Simulation summary

Compound  Symmetry  Case  lab value  Method  Remark  Result
Rh2NiZn3  P-3m1, trigonal  (10-10) facet, 3.6 Å film  -  r2SCAN+rVV10  -  surface energy 2.3 J/m2
MgScNiCu  F-43m, cubic  point defect v_Cu×, 32-atom cell  -  DFT (r2SCAN)  -  mean outward shift of the defect site's first shell of neighbours -0.040 Å; largest shift of a host atom 0.111 Å
WMo4S4Se6  -  two-dimensional (2D) nanosheet  -  DFT (r2SCAN)  -  lattice constant a 3.263 Å; lattice constant b 28.22 Å; height between the outermost atoms 3.493 Å
BaAuNiSn2  P4/nmm  (100) surface, 9.4 Å film  -  DFT (LDA)  -  work function 3.9 eV
FePd5Sb  P4/mmm, tetragonal  -  -  DFT (r2SCAN)  -  density of states within about 0.4 eV of the Fermi level 0.392 states/eV per atom; largest spin moment on one atom 3.585 μB
L21 MgNi2Sb  -  point defect Mn_Ni, 1 in 16  -  DFT (r2SCAN)  -  lattice constant a 6.139 Å; mean distance from the doped site to its 8 nearest neighbours 2.721 Å; change in volume per atom 1.329 %
Hf2N  Pnnm, orthorhombic  (0 1 0) facet, 8.2 Å film  -  hybrid DFT (HSE06)  doubtful: it includes the strain energy of another functional's geometry  surface energy 2.7 J/m2
Ta2VO6  C2/m, monoclinic  (0 1 0) facet, 3.7 Å film  -  TM  -  largest spin moment on one atom 2.498 μB
Ca2Pt3AuGe4  P-4m2, tetragonal  point defect Au_i×, 30-atom cell  -  hybrid DFT (HSE06)  -  density of states within about 0.4 eV of the Fermi level 0.326 states/eV per atom
ordered Hg0.6Zn0.4Se  Cm, monoclinic  point defect v_Hg× (site 1 of 3), 30-atom cell  -  DFT (r2SCAN)  -  mean outward shift of the defect site's first shell of neighbours -0.255 Å; largest shift of a host atom 0.306 Å
SnSb2Te4  R-3m, rhombohedral  point defect Mo_Sb, 1 in 8  -  rVV10  -  net spin moment of the cell 3 μB; largest spin moment on one atom 2.208 μB
Sr2MnCu3As4  P-4m2, tetragonal  point defect Au_Cu (5-fold site), 6.67% Au  -  DFT (r2SCAN)  not the ground state; doubtful  density of states within about 0.4 eV of the Fermi level 0.230 states/eV per atom
Al2CO  P-4m2, tetragonal  point defect N_C, 1 in 8  -  N12  doubtful  net spin moment of the cell 0.333 μB; largest spin moment on one atom 0.004 μB
Mg2La8Ag4ZnCu  P2/m, monoclinic  -  -  SG4  doubtful: it includes the strain energy of another functional's geometry  energy of mixing from MgLa4Ag2Zn and MgLa4Ag2Cu in the R-3m structure -2.456 meV/atom
IrPd2Zn5  I4/mmm  neutral Ir vacancy, 32-atom cell  -  r2SCAN+SOC  -  density of states within about 0.4 eV of the Fermi level 0.295 states/eV per atom
Mn2CoAl  F-43m, cubic  point defect Au_Co, 1 in 8  -  r2SCAN+rVV10  -  net spin moment of the cell 66 μB; largest spin moment on one atom 3.786 μB
MgScZr  I4mm, tetragonal  -  -  DFT (LDA)  doubtful: it includes the strain energy of another functional's geometry  formation energy 0.0 eV/atom
La2AgAu3Sn4  P-4m2  neutral Au vacancy (4-fold site), 30-atom cell, from the pure elements  -  r2SCAN+SOC  doubtful: it includes the strain energy of another functional's geometry  formation energy 1.2 eV
TiRuFeAl  F-43m, cubic  -  -  BEEF-vdW  -  net magnetic moment 0.2 μB/atom
Na4Br3Cl  Pm-3m  -  -  DFT (PBEsol)  -  volume 25 Å³/atom
In4PAs2Sb  P-42m, tetragonal  point defect In_P×, 32-atom cell, from the pure elements  -  DFT (PBEsol)  -  formation energy 1.7 eV
alpha-SrSiO3  -  -  formation enthalpy -1633.9 kJ/mol (298 K)  r2SCAN+D3(BJ)-ATM  doubtful: it includes the strain energy of another functional's geometry  formation energy -3.3 eV/atom
ScPS4  P-1, triclinic  -  -  HISS  -  mean electron effective mass 0.98 m_e
PdNi3  R-3m, rhombohedral  (10-10) facet, 5.9 Å film  -  SOGGA  doubtful: it includes the strain energy of another functional's geometry  surface energy 2.4 J/m2
Pd2GeO6  C2/m  sheet, 2 layers  -  SevenNet-0+D3(BJ) (machine-learned potential)  -  cleavage energy 0.2 J/m2
La2Ag3GaAl4  P-4m2, tetragonal  point defect Ge_Ga, 1 in 4  -  DFT (PBEsol)  -  substitution energy 0.0 eV
ordered CdAs1.25P0.75  P1, triclinic  -  -  mTASK  doubtful  hole mass (harmonic mean over directions) 0.608 m_e
SnSi2Se6  C2/c  -  -  hybrid DFT (HSE06)  -  volume 28 Å³/atom
W2Mo  -  (101) film, about 12 Å thick ({310} on the underlying cubic axes)  -  hybrid DFT (HSE06)  -  work function 4.1 eV
CoPdPt2Se6  R-3, rhombohedral  -  -  DFT (PBEsol)  -  elastic constant C33 64.75 GPa; elastic constant C44 17.98 GPa; highest zone-centre vibration of the computed cell 241.9 cm⁻¹; energy of mixing from CoPd3Se6 and CoPt3Se6 in the R-3 structure -42.58 meV/atom; Poisson's ratio (Hill average) 0.333; longitudinal speed of sound in a polycrystal 3.404 km/s
Y3PtAl3Si2  P-62m  (10-10) surface, 11.8 Å film  -  PET-OMAD-S (machine-learned potential)  -  surface energy 1.3 J/m2
Mg2Hf2Ti  I4/mmm  (110) surface, 6.4 Å film  -  hybrid DFT (HSE06)  -  work function 3.7 eV